Computed values

two-dimensional α-type In2Se3 monolayer, in a form that is polar, but stacked as AbBaC, on the polar form's lattice / r²SCAN+rVV10 (remark: not checked against measurements) / energy relative to the polar phase: 7.12 meV per 5-atom cell
an α-In2Se3-type monolayer of Ga2Se3, in a form with sixfold metals and the middle anion centred (AbCaB), on the polar form's lattice / PBEsol (remark: not checked against measurements) / energy relative to the polar phase: 355.42 meV per 5-atom cell
monolayer In2S3 in the α-In2Se3 structure, at +2% biaxial strain, in a form with sixfold metals and the middle anion moved along a lattice vector, on the polar form's lattice / PBEsol (remark: not checked against measurements) / energy relative to the polar phase: 28.64 meV per 5-atom cell
an α-In2Se3-type monolayer of Ga2S3, at -2% biaxial strain, in a form that is polar, but stacked as AbBaC, on the polar form's lattice / r²SCAN+rVV10 (remark: not checked against measurements) / energy relative to the polar phase: 8.20 meV per 5-atom cell